Computed values

r2SCAN with spin–orbit coupling gives KAcS2 (R-3m) a r²SCAN energy gap with spin-orbit interaction of 3.17 eV.